First-principles data

Task: estimate the RPBE//r2SCAN+rVV10 result for the ligand transfer F* + Al(CH3)2(OCH3) → OCH3* + AlF(CH3)2, which hands OCH3 to a top Si atom (originally bonded to 3 O and 1 F) on alpha-cristobalite SiO₂ (101) surface bearing 4.9 F per square nanometre (cell area 1.63 nm²) (remark: r2SCAN+rVV10 missed its lab check on barriers; no saddle was found).
Answer: E_a from the adsorbed state -0.42 eV and max_(i<j) (E_j − E_i) along the reaction path, including desorption 0.16 eV

Task: estimate the rev-vdW-DF2//r2SCAN+rVV10 result for the etch step (*Ge)SiF3 + HF(g) → *GeH + SiF4(g) (HF breaking the last Si-Ge back bond) on H-terminated Ge(111) (one H per surface Ge atom) (in-plane cell area of 1.25 nm²) (remark: r2SCAN+rVV10 missed its lab check on barriers).
Answer: E_a (from the adsorbed state) 1.38 eV, E_TS (relative to separated reactants) 1.19 eV and reverse activation barrier with respect to the adsorbed final state 2.27 eV